First-principles data

Cu2S3Si (#44) / HISS (remark: doubtful) / hole eff. mass (directional harmonic avg.): 1.024 m_0